Calculated properties

When Ni2HfTiO6 in R3 (+0.8% biaxial strain in the (0001) plane) is calculated with DFT-PBEsol, the net magnetic moment μ is 0.40 Bohr magnetons per atom. We ran DFT-PBE on AgCoCu in P3m1, no. 156 (-3% isotropic strain within the (0001) plane) and found that its net magnetic moment μ is 0.00 Bohr magnetons per atom. When RuCoNiAl in F-43m is calculated with PW91, the net magnetic moment μ is 0.51 Bohr magnetons per atom. We ran DFT-PBEsol on CoFePd in Imm2, no. 44 and found that its net magnetic moment μ is 1.59 Bohr magnetons per atom.